Simulation summary

Compound & Symmetry & Method & Energy of formation [eV per atom] \\
\hline
monoclinic Hf7ZrFe2Ni2As4 & Cm & DFT-PBEsol & -0.77 \\